First-principles data

Crystal & Theory & Remark & Thermodynamic threshold energy at 0 K [eV] \\
\hline
gas-phase dissociative ionization e⁻ + Ta(NtBu)H2 → Ta(NtBu)H + H⁺ + 2 e⁻ & CCSD(T)//ωB97X-D3(BJ) & not checked against measurements; a ground state's spin is unsure; lacks the spin-orbit correction & 16.91 \\